First-principles data

- gaseous VCl3(SMe), name: trichloro(methanethiolato)vanadium: ωB97X-D3(BJ) max. bond angle Cl-V-S 106 °